{"formula": "AgInC4N4", "sg": "P-43m", "xc": "PBEsol", "remark": "doubtful", "average electron effective mass [mₑ]": 2.50}
{"formula": "TlSeO3F", "sg": "P2_1/m", "xc": "r2SCAN", "average electron effective mass [mₑ]": 0.60}
{"formula": "Cs2Hg3Zr2S8", "sg": "P-1", "xc": "HSE12s", "average electron effective mass [mₑ]": 0.57}
{"formula": "SrGe2Br6", "sg": "C2/m", "xc": "SOGGA", "average electron effective mass [mₑ]": 0.60}